Calculations on Cr_La in hexagonal La2O3 (charge -2, spin 5/2, about C1 symmetry, nucleus: La with 8 O at 2.35 to 2.92 Å, 5.52 Å from the atom with the most spin) with DD-PBE0 on HSE06 geometries (remark: hardly checked against measurements for such a metal; this charge is never the stable one; the ground state is unsure; the isotropic part lacks core polarization) yield an A_iso(¹³⁹La) of 2.31 MHz and a ¹³⁹La dipolar hyperfine term A_dip (A∥ = A_iso + 2A_dip) of 0.27 MHz.